Calculated properties

Au1 Li1 Sb1 (space group P4/nmm, no. 129)
functional: r2SCAN
density of states within about 0.4 eV of the Fermi level: 0.461 states/eV per atom
energy relative to the F-43m order: 122.9 meV/atom

In2 Nb1 Ni9 (space group P4/mmm, no. 123)
functional: PBEsol
remark: doubtful
density of states within about 0.4 eV of the Fermi level: 0.569 states/eV per atom